When AgAl (I4<sub>1</sub>/amd, no. 141) is calculated with r²SCAN-L (remark: doubtful), the avg. Fermi velocity v<sub>F</sub> is 8.958 10⁵ m/s.